According to vdW-DF2, AuH4WNS4 (space group I-4) has a calculated band gap of 1.40 eV.
At the DFT-LDA level, ZrPt2S2Se4 (space group P3m1, trigonal) (remark: doubtful: it includes the strain energy of another functional's geometry) shows a formation energy of -0.79 eV/atom.
According to HSE, Pd3Al2 (space group I4/mmm, tetragonal) has a density of states within about 0.2 eV of the Fermi level of 0.262 states/eV per atom.
At the MACE-MPA-0 (machine-learned potential) level, CaHg (space group Cmcm, orthorhombic) (remark: without LO-TO splitting) shows a highest zone-center phonon of 148 cm-1.